Calculated properties

r²SCAN gives MgIn<sub>2</sub>Se<sub>4</sub> (space group I-42m) a lowest Γ-point phonon frequency excluding acoustic modes (imaginary reported as negative) of 65.25 1/cm.

BLYP gives Ta3NbAs4Se4 (space group Pm) a computed electronic band gap of 0.00 eV.

PBEsol on HSE06 bands with spin–orbit coupling gives GaNH<sub>2</sub> (space group P3m1) (remark: doubtful) a hole mobility perpendicular to the c axis at 300 K of 23.57 cm²/Vs.

LDA predicts that InAl<sub>2</sub>As<sub>3</sub> (space group Imm2) has a computed electronic band gap of 1.05 eV.

LMBJ predicts that CdZn<sub>2</sub>Te<sub>3</sub> (space group C222<sub>1</sub>) has an electron band mass of 0.15 m_0.

optB88-vdW gives MoV2C2 (space group R-3m) (remark: doubtful: it includes the strain energy of another functional's geometry) a formation enthalpy of -0.34 eV atom⁻¹.

HSE06 predicts that IrAsTe (space group Pmn2<sub>1</sub>) (+1% equibiaxial strain in (100)) has a computed electronic band gap of 0.58 eV.

r²SCAN gives ZrInAl<sub>2</sub> (space group I-4m2) a DOS near E<sub>F</sub> (about ±0.2 eV) of 0.305 states/eV per atom, an avg. Fermi velocity v<sub>F</sub> of 6.822 10⁵ m/s, a direction-averaged ω<sub>p</sub> of 4.714 eV, a ħω_p,ab of 4.842 eV, a Drude plasma energy ħω_p along the c axis of 4.448 eV and a direction-averaged ρλ of 17.03 10⁻¹⁶ Ω m².